compound	space group	system	method	density of states at the Fermi level [states/eV per atom]
(111)-oriented cubic Ti3Ag surface	No. 221	11.7 Å film	GGA-PBEsol	1.958